{"formula": "intermetallic HfRuFeAl", "sg": "F-43m, no. 216", "xc": "optB86b-vdW", "cell volume per atom [Å³/atom]": 14}
{"formula": "Si5Ge3Sn2", "sg": "R3m", "xc": "PET-OMat-S (machine-learned potential)", "lowest zone-center optical phonon frequency (negative if imaginary) [cm⁻¹]": 38.37}